PET-MAD-S 1.6 (machine-learned potential) gives Mg3Be3Se4Te2 (P3m1) a lowest Γ-point phonon frequency excluding acoustic modes (imaginary reported as negative) of 30.48 1/cm.
PET-MAD-S 1.6 (machine-learned potential) predicts that Ca3NBi (P63/mmc) has a lowest Γ-point phonon frequency excluding acoustic modes (imaginary reported as negative) of 52.48 1/cm.
r2SCAN meta-GGA gives MgAlIn2 (I-4m2) (-1.5% biaxial strain parallel to (001)) a lowest Γ-point phonon frequency excluding acoustic modes (imaginary reported as negative) of 83.33 1/cm.
MACE-MPA-0 (machine-learned potential) predicts that CdZnIn4O8 (R3m) (-0.8% biaxial strain parallel to (0001)) has a lowest Γ-point phonon frequency excluding acoustic modes (imaginary reported as negative) of 78.66 1/cm.
PET-OMAD-S (machine-learned potential) gives MgCd4Se5 (R3m) (+2.4% equibiaxial strain in (0001), other strain components zero) a lowest Γ-point phonon frequency excluding acoustic modes (imaginary reported as negative) of 25.51 1/cm.
HISS gives TiCo3B (Pm-3m) a lowest Γ-point phonon frequency excluding acoustic modes (imaginary reported as negative) of 161.0 1/cm.
DFT (PBEsol) predicts that Ag2CdGeS4 (I-42m) (-2% strain applied along the [100] axis) has a lowest Γ-point phonon frequency excluding acoustic modes (imaginary reported as negative) of 35.00 1/cm.
r2SCAN+D3(BJ) gives Sc5N4 (R-3m) a lowest Γ-point phonon frequency excluding acoustic modes (imaginary reported as negative) of 97.14 1/cm.
DFT (PBEsol) predicts that Ca2NCl (P63/mmc) has a lowest Γ-point phonon frequency excluding acoustic modes (imaginary reported as negative) of 64.69 1/cm, an average lattice thermal conductivity at 300 K of 6.698 W/mK, a κ_lat ⊥ c at 300 K of 8.274 W/mK, a κ_L,c(300 K) of 3.545 W/mK and a mean κ_lat of the monoisotopic crystal at T = 300 K of 6.948 W/mK.
As measured, ZnS (cubic, F-43m) has a thermal conductivity of 27 W/(m K) (single crystal, undoped). As measured, ZnS (wurtzite, P63mc) has a thermal conductivity of 27 W/(m K) (in the basal plane). As measured, ZnS (zincblende, F-43m) has a thermal conductivity of 0.26 W/(cm K), or 26 W/(m K) (300 K). r2SCAN meta-GGA gives ZnS (zinc sulfide) (P3m1) a lowest Γ-point phonon frequency excluding acoustic modes (imaginary reported as negative) of 33.87 1/cm, an average lattice thermal conductivity at 300 K of 27.86 W/mK, a κ_lat ⊥ c at 300 K of 29.53 W/mK, a κ_L,c(300 K) of 24.53 W/mK and a mean κ_lat of the monoisotopic crystal at T = 300 K of 30.27 W/mK.
PET-OMat-S (machine-learned potential) predicts that YPd3Al2 (P6/mmm) has a lowest Γ-point phonon frequency excluding acoustic modes (imaginary reported as negative) of -62.66 1/cm.
PET-OMAD-S (machine-learned potential) gives K2LaRuO6 (Fm-3m) a lowest Γ-point phonon frequency excluding acoustic modes (imaginary reported as negative) of -70.81 1/cm.